Computed values

Compound, Symmetry, Method, Result, experimental value
tetragonal WBaO4, -, HSE, calculated Eg 6.32 eV, -
Y2O3, "R-3c, no. 167", r²SCAN, density ρ 5.15 g cm⁻³; E_hull (compound itself excluded from the hull) 50 meV/atom; atomisation energy per atom 7.17 eV/atom, "Y2O3 (Ia-3): cohesive energy = 7.257 eV per atom (heats of formation); Y2O3 (bixbyite, Ia-3): density = 5.04 g/cm³"